Within PET-OMAD-S (machine-learned potential), MgHfCu4 (F-43m) is found to have a bulk modulus B0 of 121 GPa.